Computed values

Crystal & System & Theory & Remark & Gibbs energy of activation at 25 °C taken as the largest increase from the reactants or any preceding minimum [kJ mol⁻¹] \\
\hline
Ge–Si bond oxidation in Ge(SiH3)2(OH)-SiH3 (SiGe cluster model) by aqueous H2O2 & 3 further explicit waters, etchant at 1 mol/L, a second alternative to the lowest path found, multistep oxidation & r2SCAN-D4/SMD//B3LYP-D4 & this method missed its lab check; ωB97M-V's barriers for Ge and SiGe are far above those from measured etch rates & 66.9 \\